formula; space group; theory; result
Al5Co6Ti; Cmmm; HSE12s; mean density of states in a window of roughly ±0.4 eV centred on EF 0.398 states/eV per atom
AlIn3As4; Amm2; PBEsol; formation energy -0.2 eV per atom